First-principles data

O3 adsorbed on Ru(0001) precovered with 1.9 (EtCp) per nm², 1.59 nm² cell by rev-vdW-DF2 (remark: includes a transfer of charge that depends on the cell, and is probably overstated; an adsorbed state may be short-lived; only a state on top of the layer, and a chemisorbed one may have been missed; it may split as it lands) => net Bader charge on the adsorbate -0.61 e, work function change on adsorption 0.81 eV, highest harmonic wavenumber of the adsorbate 1003 cm-1
atomic F adsorbed on amorphous SiO2 with 4.1 F per nm², coverage 0.69 per nm² by r2SCAN+rVV10 (remark: one small patch, and a learned potential made the glass; the surface is metastable, as it has a lower form; a bond of the surface opens) => net Bader charge on the adsorbate -0.85 e, vacuum level shift on adsorption 0.15 eV, magnitude of the adsorbate's Hirshfeld spin moment 0.00 μB
CH₂NC surface species on a CoSi₂(111) slab with silicon termination by rev-vdW-DF2 => net Bader charge on the adsorbate -1.28 e, work function change on adsorption (one adsorbate per 1.12 nm²) -0.13 eV, highest harmonic wavenumber of the adsorbate 3016 cm-1
pyrrole adsorbed on bare TiN(100), coverage 0.86 per nm², intact by r2SCAN+rVV10 => net Bader charge on the adsorbate 0.01 e, work function change on adsorption -0.34 eV
NH3 adsorbed on GaN(0001), with three Cl for every four top Ga atoms, coverage 0.95 per nm², intact by r2SCAN+rVV10 (remark: distant slab atoms move, so it may depend on the cell's size; the slab has an unscreened polarization field; at best metastable, as a reacted form is lower in r2SCAN+rVV10) => net Bader charge on the adsorbate 0.13 e, vacuum level shift on adsorption -0.14 eV
NH₂ on F/Ir(111) at an F precoverage of 13.6 atoms/nm², 1.03 nm² cell by rev-vdW-DF2 => net Bader charge on the adsorbate 0.00 e, work function change on adsorption -0.44 eV, highest harmonic wavenumber of the adsorbate 3201 cm-1
(2,4-dimethylpentadienyl)(ethylcyclopentadienyl)ruthenium adsorbed on hydroxylated monoclinic ZrO2(-111), with 4.5 bridging OH per nm², coverage 0.75 per nm², intact by r2SCAN+rVV10 => net Bader charge on the adsorbate 0.04 e, vacuum level shift on adsorption -0.72 eV
atomic Cl adsorbed on Si-terminated C54-TiSi2(111) precovered with 10.3 Cl per nm², 1.36 nm² cell by rev-vdW-DF2 (remark: the surface itself rearranges; the layer rearranges into a lower form than its reference; the layer has a lower arrangement that the search missed; may include a further rebuilding of the surface) => net Bader charge on the adsorbate -0.67 e, work function change on adsorption 0.00 eV, highest harmonic wavenumber of the adsorbate 289 cm-1
Mo(cyclo[CCHCHCHCH])Cp adsorbed on Si-terminated tetragonal MoSi2(112) by rev-vdW-DF2 (remark: some starts fell apart, so it may be short-lived) => net Bader charge on the adsorbate -1.45 e, work function change on adsorption (one adsorbate per 1.65 nm²) -0.71 eV, highest harmonic wavenumber of the adsorbate 3154 cm-1
adsorbed Ta(HF)N on ε-TaN(101̄1) (N termination) by rev-vdW-DF2 (remark: some starts fell apart, so it may be short-lived) => net Bader charge on the adsorbate -0.01 e, work function change on adsorption (one adsorbate per 1.12 nm²) -0.02 eV, highest harmonic wavenumber of the adsorbate 2282 cm-1
SiCl₃ adsorbed on the NiSi (010) facet terminated by nickel and silicon (b axis shortest, c axis longest) by rev-vdW-DF2 => net Bader charge on the adsorbate -0.41 e, work function change on adsorption (one adsorbate per 1.16 nm²) 0.09 eV, highest harmonic wavenumber of the adsorbate 534 cm-1
SiHOH on Ru/Si-terminated RuSi(110) (CsCl prototype) by rev-vdW-DF2 => net Bader charge on the adsorbate 0.44 e, work function change on adsorption (one adsorbate per 0.97 nm²) -0.59 eV, highest harmonic wavenumber of the adsorbate 3695 cm-1